Simulation summary

Task: estimate the G₀W₀@r²SCAN result for Na2HfSe3 (P-31m) (gap: G0W0).
Answer: theoretical minimum direct G0W0 band gap without excitonic effects 3.19 eV